Computed values

YScO2Se (P21/m), at 300 K by DFT (r2SCAN) → median speed (heat carriers along the best direction) 2.1 km/s, median lifetime (heat carriers along the best direction) 6.4 ps
technetium trichloride (C2/m), at 300 K by r2SCAN+rVV10 → median speed (heat carriers along the best direction) 2.5 km/s, median lifetime (heat carriers along the best direction) 14 ps
aluminum monotelluride (C2/m), at 300 K by r2SCAN+rVV10 → median speed (heat carriers along the best direction) 1.4 km/s, median lifetime (heat carriers along the best direction) 28 ps
RbAuS (Cmcm), at 300 K by r2SCAN+rVV10 → median speed (heat carriers along the worst direction) 1.0 km/s, median lifetime (heat carriers along the worst direction) 8.6 ps
Ag2CuPtO4 (P2/m), at 300 K by DFT (r2SCAN) → median speed (heat carriers along the best direction) 2.2 km/s, median lifetime (heat carriers along the best direction) 2.6 ps
germanium monosulfide (P3m1), at 300 K by r2SCAN+rVV10 → median speed (heat carriers along the worst direction) 1.2 km/s, median lifetime (heat carriers along the worst direction) 11 ps
Sr2FeCrAsO3 (P4/nmm), at 300 K by DFT (r2SCAN) → median speed (heat carriers along the best direction) 2.1 km/s, median lifetime (heat carriers along the best direction) 11 ps
zinc metaarsenite (P42/mbc), at 600 K by DFT (r2SCAN) → median speed (heat carriers along the best direction) 2.1 km/s, median lifetime (heat carriers along the best direction) 2.0 ps
calcium iridium oxide Ca5Ir3O12 (P-62m), at 600 K by DFT (r2SCAN) → median speed (heat carriers along the best direction) 2.9 km/s, median lifetime (heat carriers along the best direction) 2.8 ps
BiSbTe3 (P2/m), at 300 K by r2SCAN+rVV10 → median speed (heat carriers along the worst direction) 0.71 km/s, median lifetime (heat carriers along the worst direction) 45 ps
zirconium aluminum carbide ZrAl8C7 (R-3m), at 300 K by DFT (r2SCAN) → median speed (heat carriers along the best direction) 3.2 km/s, median lifetime (heat carriers along the best direction) 6.5 ps
barium scandium indium sulfide Ba2ScInS5 (Cmc21), at 300 K by r2SCAN+rVV10 → median speed (heat carriers along the best direction) 1.7 km/s, median lifetime (heat carriers along the best direction) 9.4 ps
BaB2Se4 (Cc), at 600 K by r2SCAN+rVV10 → median speed (heat carriers along the best direction) 1.4 km/s, median lifetime (heat carriers along the best direction) 1.6 ps
NiP2S6 (C2), at 300 K by r2SCAN+rVV10 → median speed (heat carriers along the worst direction) 1.8 km/s, median lifetime (heat carriers along the worst direction) 39 ps
PtSnF6 (C2/m), at 300 K by r2SCAN+rVV10 → median speed (heat carriers along the best direction) 1.9 km/s, median lifetime (heat carriers along the best direction) 4.2 ps
BaAu2P4 (Fddd), at 600 K by DFT (r2SCAN) → median speed (heat carriers along the best direction) 1.7 km/s, median lifetime (heat carriers along the best direction) 2.1 ps
strontium magnesium oxide SrMgO2 (Pnma), at 300 K by DFT (r2SCAN) → median speed (heat carriers along the worst direction) 2.2 km/s, median lifetime (heat carriers along the worst direction) 7.8 ps
diaspore (AlO(OH)) (Pnma), at 600 K by DFT (r2SCAN) → median speed (heat carriers along the best direction) 3.9 km/s, median lifetime (heat carriers along the best direction) 1.4 ps
WTe2 (Pmn21), at 600 K by r2SCAN+rVV10 → median speed (heat carriers along the worst direction) 1.1 km/s, median lifetime (heat carriers along the worst direction) 65 ps
barium zinc manganese telluride BaZnMnTe3 (Cmcm), at 300 K by r2SCAN+rVV10 → median speed (heat carriers along the worst direction) 0.87 km/s, median lifetime (heat carriers along the worst direction) 4.4 ps
barium strontium gallium arsenide Ba2SrGa2As4 (C2/m), at 600 K by r2SCAN+rVV10 → median speed (heat carriers along the worst direction) 1.4 km/s, median lifetime (heat carriers along the worst direction) 5.9 ps
tantalum telluride Ta2Te3 (C2/m), at 300 K by r2SCAN+rVV10 → median speed (heat carriers along the best direction) 1.7 km/s, median lifetime (heat carriers along the best direction) 20 ps
zinc manganese indium sulfide ZnMnIn4S8 (Cm), at 300 K by r2SCAN+rVV10 → median speed (heat carriers along the worst direction) 1.6 km/s, median lifetime (heat carriers along the worst direction) 78 ps
AgGeF6 (P-1), at 300 K by DFT (r2SCAN) → median speed (heat carriers along the best direction) 1.9 km/s, median lifetime (heat carriers along the best direction) 4.7 ps